[DFT (r2SCAN)] reduced-density amorphous InGaZnO4 (ρ = 4.75 g cm⁻³), Ga atom (bonded to 5 O; to 4 O without the defect; 2.74 Å from the defect) at interstitial H (charge -1; as a hydroxyl; nearest metals Zn at 2.6 Å, In at 2.7 Å, Ga at 2.7 Å, Zn at 2.8 Å and Ga at 2.9 Å) (remark: not checked against measurements; a learned potential made the glass; metals trap two of the electrons, and in HSE06 such forms are almost never as stable as charge +1; includes a lasting rearrangement of the glass; without the cell's charged background, about 0.2 eV higher per unit of positive charge; with the core hole its sign may differ): initial-state Ga 1s binding-energy shift (relative to its element's mean in the defect-free film) = 0.01 eV, initial-state Ga 1s binding-energy shift (relative to the same atom without the defect) = -0.25 eV
[DFT (r2SCAN)] amorphous indium gallium zinc oxide with an atomic ratio of In:Ga:Zn = 1:4:1, Ga atom (bonded to 4 O; 3.23 Å from the defect) at interstitial H (charge -1; as H on metal; nearest metals Ga at 1.6 Å, Ga at 2.9 Å, Ga at 3.1 Å, In at 3.2 Å and In at 3.2 Å) (remark: not checked against measurements; a learned potential made the glass; usually not the lowest form at this charge; includes a lasting rearrangement of the glass; without the cell's charged background, about 0.2 eV higher per unit of positive charge; with the core hole its sign may differ): initial-state Ga 1s binding-energy shift (relative to its element's mean in the defect-free film) = -0.08 eV, initial-state Ga 1s binding-energy shift (relative to the same atom without the defect) = -0.20 eV
[DFT (r2SCAN)] amorphous indium gallium zinc oxide with an atomic ratio of In:Ga:Zn = 1:3:2, Ga atom (bonded to 4 O; 3.39 Å from the defect) at interstitial H (charge -1; as H on metal; nearest metals Zn at 1.7 Å, Zn at 1.7 Å, Zn at 2.4 Å, Zn at 3.1 Å and In at 3.1 Å) (remark: not checked against measurements; a learned potential made the glass; usually not the lowest form at this charge; without the cell's charged background, about 0.2 eV higher per unit of positive charge; with the core hole its sign may differ): initial-state Ga 1s binding-energy shift (relative to its element's mean in the defect-free film) = 0.25 eV, initial-state Ga 1s binding-energy shift (relative to the same atom without the defect) = 0.12 eV
[DFT (r2SCAN)] amorphous Ga2O3, Ga atom (bonded to 5 O; to 6 O without the defect; 2.24 Å from the defect) at an O vacancy holding two H (charge 0; as two H on metals; the missing O was bonded to 4 Ga; nearest metals Ga at 1.8 Å, Ga at 2.1 Å, Ga at 2.2 Å, Ga at 2.3 Å and Ga at 3.2 Å) (remark: not checked against measurements; a learned potential made the glass; with the core hole its sign may differ): initial-state Ga 1s binding-energy shift (relative to its element's mean in the defect-free film) = -0.09 eV, initial-state Ga 1s binding-energy shift (relative to the same atom without the defect) = 0.42 eV
[DFT (r2SCAN)] amorphous In-Ga-O with In:Ga = 1:1, Ga atom (bonded to 4 O; 2.65 Å from the defect) at an O vacancy (charge 0; the missing O was bonded to 1 In and 3 Ga; nearest metals In at 1.5 Å, Ga at 1.6 Å, Ga at 2.7 Å, Ga at 2.7 Å and Ga at 3.1 Å) (remark: not checked against measurements; a learned potential made the glass; includes a lasting rearrangement of the glass; with the core hole its sign may differ): initial-state Ga 1s binding-energy shift (relative to its element's mean in the defect-free film) = 0.45 eV, initial-state Ga 1s binding-energy shift (relative to the same atom without the defect) = 0.34 eV
[DFT (r2SCAN)] amorphous In-Ga-O with In:Ga = 2:1, Ga atom (bonded to 4 O; to 5 O without the defect; 2.07 Å from the defect) at an O vacancy (charge +2; the missing O was bonded to 3 In and 1 Ga; nearest metals Ga at 2.1 Å, In at 2.4 Å, In at 2.6 Å, Ga at 3.2 Å and In at 3.3 Å) (remark: not checked against measurements; a learned potential made the glass; without the cell's charged background, about 0.2 eV higher per unit of positive charge; with the core hole its sign may differ): initial-state Ga 1s binding-energy shift (relative to its element's mean in the defect-free film) = 0.25 eV, initial-state Ga 1s binding-energy shift (relative to the same atom without the defect) = 0.34 eV